Computed values

r2SCAN+rVV10 gives anatase TiO2 with 2 In for Ti and 1 O vacancy in 8 formula units (lowest arrangement found, stress-free, space group P1, the ideal anatase cell's axes a ≤ b) (remark: not checked against measurements; the anatase cell is probably only metastable; the anatase cell is partly reconstructed; an anion lies between two sites, so this means little; includes local shifts around the defects) a mean polar off-centring of titanium along the a axis of 0.064 angstrom, a mean Ti polar displacement along the b axis of 0.001 angstrom, a mean Ti polar displacement along the c axis of 0.086 angstrom and a polarization estimated from nominal ionic charges of 13.4 μC cm⁻².
r2SCAN+rVV10 predicts that the reconstructed fluorinated monoclinic HfO$_{2}$($\bar{1}$11) surface bearing F, after replacement of 4.6 O atoms per nm² with 2 F each (1.31 nm² cell) (remark: a rebuilt layer, which a real surface needn't reach) has a modification-induced vacuum level shift, measured against the potential deep inside the slab of -0.31 eV.
rev-vdW-DF2//r2SCAN+rVV10 gives the etch step (*O)3SiF + CHF3(g) → (*O)2SiF2 + *OCHF2 (CHF3 breaking the Si-O back bond) on a-SiO$_{2}$ surface with OH coverage of 4.1 nm⁻² (at the Si that starts bonded to F at 1.58, O at 1.60, O at 1.61 and O at 1.63 Å, whose 1.63 Å bond breaks, 1.45 nm² cell) (remark: r2SCAN+rVV10 missed its lab check on barriers; one patch of a glass that a learned potential made; one site of one small amorphous model; the reference surface relaxed to a lower form; the saddle may be that of another motion; the surface is metastable, as it has a lower form) an activation energy from the adsorbed state of 2.25 eV, a barrier height relative to the separated reactants of 1.94 eV, an activation energy of the reverse reaction of 3.31 eV and an overall E$_{a}$ (max. rise from any state to a later state) of 2.25 eV.
HSE06 ΔSCF on r2SCAN geometries gives a F$_{\mathrm{O}}$-N$_{\mathrm{O}}$ pair in InGaZnO$_{4}$ (IGZO) (P2/m) (Ga and Zn ordered in rows, charge 0, on the O site with 2 Ga at 1.88 to 2.15 Å and 2 Zn at 1.97 Å and the O site with 2 Ga at 1.89 to 1.90 Å and 2 Zn at 1.99 to 2.34 Å, atom: F with 1 Ga at 1.92 Å and 2 Zn at 2.06 to 2.22 Å, part of the defect) (remark: such values missed their lab check, which had only other elements) a F 1s core-level binding energy shift relative to substitutional F on the O site in charge state +1 of -0.31 eV.
rev-vdW-DF2 gives the IrHF$_{5}$* + H* → IrF$_{5}$* + H$_{2}$* step on the (110) surface of IrAl with mixed Al/Ir termination (remark: this method puts whole depositions too far uphill) a reaction energy E$_{rxn}$, non-interacting separate adsorbates of 0.22 eV.
rev-vdW-DF2 predicts that the reaction CH3OH* → CH3* + OH* on Ir(111) precovered with 1.9 (EtCp) per nm² (1.61 nm² cell) (remark: this method missed its lab check on clean surfaces' barriers; it binds differently on the clean surface; the clean surface's cell may differ in width) has a ΔE$_{a}$,app (covered − clean), with gas-phase reference states of -0.11 eV.
DFT (r2SCAN) gives Zn$_{\mathrm{Si}}$ in zinc-blende SiGe (an ordered alloy, in its lowest form at each charge) (remark: not checked against measurements) a V$_{rel}$ (q = 0) of 2.8 Å3, a strain derivative of the formation energy in charge state 0 under tensile biaxial strain in the (001) plane of -19 meV/%, a lowest slope of formation energy vs. tensile strain among defect orientations, uniaxial stress along [110], charge 0 of -35 meV/% and a maximum ∂E$_{form}$/∂ε over orientations, uniaxial tension along [110] with lateral relaxation, charge state 0 of 17 meV/%.
HSE06 on r2SCAN geometries gives an In atom (neighbours O at 2.06, 2.14, 2.24, 2.24 and 2.63 Å; nearest metal Ga at 3.01 Å; 1.98 Å from the defect) with the most spin in its sphere at an O vacancy (charge +1; the missing O was bonded to 1 In, 1 Ga and 1 Zn; nearest metals Ga at 1.7 Å, In at 2.0 Å, Zn at 2.5 Å, Ga at 3.2 Å and Ga at 3.5 Å) in amorphous oxide with a metal composition of In:Ga:Zn = 1:4:1 (remark: not checked against measurements; a learned potential made the glass; this method's Ga and In couplings were 30 to 70% too small in two measured radicals; the isotropic part lacks core polarization; this form is never the stable one in HSE06) an isotropic hyperfine parameter a for In-115 of 2025 MHz, a ¹¹⁵In hyperfine interaction along the principal axis of weakest coupling of 1946 MHz, a ¹¹⁵In hyperfine coupling tensor principal component (intermediate in magnitude) of 1948 MHz and a ¹¹⁵In A-tensor principal value (largest by absolute value) of 2182 MHz.
DFT (r2SCAN) predicts that an O atom (bonded to 1 Ga and 2 Zn; 3.15 Å from the defect) at an O vacancy holding one H (charge -1; as H on metal; the missing O was bonded to 1 In and 3 Zn; nearest metals Ga at 1.5 Å, In at 1.8 Å, Zn at 2.5 Å, Zn at 2.6 Å and Zn at 3.3 Å) in amorphous oxide with a metal composition of In:Ga:Zn = 1:1:4 (remark: not checked against measurements; a learned potential made the glass; metals trap two of the electrons, and in HSE06 such forms are almost never as stable as charge +1; without the cell's charged background, about 0.2 eV higher per unit of positive charge; with the core hole its sign may differ) has an initial-state chemical shift of the O 1s binding energy from its mean in the defect-free film of -0.27 eV and an initial-state O 1s core-level binding energy shift relative to the same atom in the defect-free structure of 0.20 eV.
PW6B95-D3(BJ)//ωB97X-D3(BJ) predicts that the gas-phase oxidative addition Rh(acac) + SiH2Cl2 → Rh(SiH2Cl)(acac)Cl (acac: acetylacetonate) (remark: the same calculation in ωB97M-V missed its lab check on transition metals' reaction enthalpies; a ground state's spin is unsure) has a ΔH$_{r}$(T = 298 K) of -156.0 kJ/mol.
ωB97M-V with measured sublimation enthalpies and rev-vdW-DF2's formation energy of the solid predicts that the reaction 3 Al(C2H5)3(g) + RhF6(g) → RhAl(s) + 2 AlF3(g) + 9 C2H4(g) + 9/2 H2(g) (remark: this method missed its lab check) has an enthalpy change of the reaction at 298 K of -12.76 eV.
DFT (r2SCAN) gives Ta-for-Si substitution at the Σ11 (113)[1$\bar{1}$0] symmetric tilt grain boundary in cubic fluorite-type CoSi$_{2}$ (substituting on the most open Si site, one solute atom per 0.94 nm²) (remark: not checked against measurements) a segregation energy relative to a substitutional site in bulk CoSi$_{2}$ (negative = favorable segregation) of 0.47 eV.
binary-encounter-Bethe (BEB) theory on Hartree-Fock orbitals with an ωB97M-V threshold gives gaseous SnCl2(NMe2) (name: dichloro(dimethylamido)tin) (remark: not checked against measurements; its ionization threshold is unsure) an electron-impact ionization rate constant (Maxwellian EEDF, T$_{e}$ = 2 eV) of 5.8e-16 m³/s, an electron-impact ionization rate constant (Maxwellian EEDF, T$_{e}$ = 3 eV) of 4.3e-15 m³/s, an electron-impact ionization rate constant (Maxwellian EEDF, T$_{e}$ = 5 eV) of 2.6e-14 m³/s and an electron-impact ionization rate constant (Maxwellian EEDF, T$_{e}$ = 10 eV) of 1.3e-13 m³/s.
ωB97X-D3(BJ) gives an intermediate in the gas-phase ligand-exchange reaction YCl$_{3}$ + BH$_{3}$ → YHCl$_{2}$ + BH$_{2}$Cl (singlet, with both the old and the new bonds) an interatomic distance R(Y-Cl) for the bond cleaved during the reaction of 2.58 angstrom, a MBO of the Y–Cl bond that breaks in the reaction of 0.57, an interatomic distance R(B-H) for the bond cleaved during the reaction of 1.23 angstrom, a MBO of the B–H bond that breaks in the reaction of 0.79, an Y–H separation for the bond created by the reaction of 2.32 angstrom and a Mayer bond index of the Y-H bond that the reaction creates of 0.18.
DFT (PBEsol) gives ZrO$_{2}$ (polar orthorhombic Pca2₁) doped with Ca on 3.12% of the cation sublattice and charge-balanced by vacancies on 1.56% of O sites ((111) film at -2% biaxial strain, one quasi-random Zr31CaO63 cell) (remark: not checked against measurements) an average clamped static dielectric constant of 25.7, a static relative permittivity ε$_{r}$ along the film normal at constant strain of 27.4, an ε$_{∞}$ (mean) of 5.44, a static relative permittivity ε$_{r}$ along the long axis a at constant strain of 21.5, a static dielectric constant along b at fixed strain of 26.5 and a static dielectric constant along the polar c axis at fixed strain of 29.0.
PBE0-D3(BJ)//ωB97X-D3(BJ) predicts that the gas-phase ion-pair formation e⁻ + BCl(NEtMe) → B(NEtMe)⁺ + Cl⁻ + e⁻ (remark: not checked against measurements) has a reaction threshold energy from thermochemistry at 0 K of 8.23 eV.
rev-vdW-DF2 with HSE06 band edges gives interstitial O in InAl7N8 (Cm) (an ordered alloy, with the pure elements as reservoirs) (remark: a lower state may be missing; not checked against measurements) a defect formation energy at mid-gap of 0.73 eV and a defect charge state q (E$_{F}$ at midgap) of 0.00 e.
r2SCAN+rVV10 predicts that a shorted FeCAP made of (001)-oriented Pca21 Hf$_{0.5}$Zr$_{0.5}$O$_{2}$ and Mo(110) electrodes (8 cation planes thick, ordered alloy, bcc Mo strained to fit the film, abrupt single-domain model, polarization counted from cubic fluorite, with 1/2 N added for each outermost cation at its top interface, polarized toward the top interface, at the interface that the polarization points toward) (remark: not checked against measurements) has a N$_{contacts}$/A for N(film)–Mo(electrode) of 11.4 per nm², a shortest N(film)–Mo(electrode) distance of 2.01 angstrom, an average contact length d$_{avg}$ from nitrogen in the film to molybdenum in the electrode of 2.11 angstrom, a N$_{contacts}$/A for O(film)–Mo(electrode) of 10.1 per nm², a shortest O(film)–Mo(electrode) distance of 2.09 angstrom and an average contact length d$_{avg}$ from oxygen in the film to molybdenum in the electrode of 2.20 angstrom.
CCSD(T)//ωB97X-D3(BJ) gives the gas-phase dissociative ionization e⁻ + tBuI → CH3CICH3⁺ + CH3 + 2 e⁻ (parent molecule: tert-butyl iodide) a reaction threshold energy from thermochemistry at 0 K of 10.86 eV.
LC-ωPBE-D3(BJ)/SMD//B3LYP-D4 gives the aqueous cleavage of the Si-C bond of Si(OH)3-CH2OH (a cluster model of a low-k film, as made or after a plasma) by F⁻ (3 further explicit waters, etchant at 1 mol/L, associative path) (remark: this method missed its lab check) a G$_{rel}$ of the reactant complex (RC) at 25 °C, with the infinitely separated reactants set to zero of 18.6 kJ/mol, a ΔG of TS1 for Si-F bond formation at 25 °C with respect to the separate reactants of 45.7 kJ/mol, a ΔG(INT) vs. separated reactants (adduct, 25 °C) of 32.2 kJ/mol, a ΔG of TS2 vs. separated reactants (Si–C cleavage + H transfer, 25 °C) of 157.6 kJ/mol and a G(product complex) − G(separated reactants) at 25 °C of -75.0 kJ/mol.
ωB97M-V//PBE0-D3(BJ) predicts that the gas-phase reaction Mg(hfac)2 → Mg(hfac) + hfac (hfac: hexafluoroacetylacetonato) (remark: not checked against measurements) has an enthalpy of bond dissociation at 298 K of 555.5 kJ/mol, a reaction Gibbs free energy at 298 K and 1 bar of 488 kJ/mol, a reaction Gibbs free energy at 500 K and 1 bar of 439 kJ/mol and a reaction Gibbs free energy at 700 K and 1 bar of 391 kJ/mol.
rev-vdW-DF2//r2SCAN+rVV10 predicts that the ligand transfer Cl* + CF3COOH → CF3COO* + HCl, which hands CF3COO to a top Cu atom (originally bonded to 3 Cl) on CuCl(110) (1.60 nm² cell) (remark: r2SCAN+rVV10 missed its lab check on barriers; no saddle was found; the ligand ends on another atom; the whole slab distorted, so it may not be the real surface) has an activation energy from the adsorbed state of 1.13 eV.
DFT (PBEsol) predicts that HfO$_{2}$ with the monoclinic P21/c structure and 6.25% cationic substitution by Si (clamped to the polar phase's (111) plane at -3% biaxial strain, in its own lowest orientation, one quasi-random Hf30Si2O64 cell) (remark: not checked against measurements; the monoclinic phase is strongly distorted) has a computed band-gap energy (counting any defect levels) of 4.36 eV.
rev-vdW-DF2 predicts that H atom transfer from adsorbed CH$_{3}$CCH to the Al-terminated Al$_{3}$Ti(110) surface, leaving CH$_{3}$CC* (remark: not checked against measurements) has a reaction energy E$_{rxn}$, non-interacting separate adsorbates of 0.55 eV.